First-principles data

Crystal, Space group, System, Functional, Remark, Result
AlScYLaO₆, "R3, no. 146", -, GGA-PBEsol, -, formation energy -3.40 eV/atom
Hf4ZrS5Se5, Cm, "Bi substituting for Se (site 5 of 5), 1 in 10", TM, doubtful: it includes the strain energy of another functional's geometry, substitution energy 2.58 eV
BiZrSc, -, "(001) slab, about 8 Å thick (on the ordered crystal's own axes)", HSE06, -, work function 2.70 eV
ZrP₂O₆F₂, "P3̄m1, no. 164", -, LDA, doubtful: it includes the strain energy of another functional's geometry, formation energy -3.08 eV/atom